{"compound": "a-InGaZnO4 obtained at a quenching rate of 270 K ps⁻¹", "system": "In atom (bonded to 6 O; 3.58 Å from the defect) at an O vacancy holding one H (charge -1; as H on metal; the missing O was bonded to 1 In, 1 Ga and 1 Zn; nearest metals Zn at 1.6 Å, In at 2.0 Å, Ga at 2.5 Å, Zn at 3.1 Å and Zn at 3.5 Å)", "method": "LAK on r2SCAN geometries", "remark": "such values missed their lab check, which had only other elements; a learned potential made the glass; it may ionize in a larger cell; metals trap two of the electrons, and in HSE06 such forms are almost never as stable as charge +1; includes a lasting rearrangement of the glass", "quadrupole coupling C_Q of ¹¹⁵In [MHz]": 310}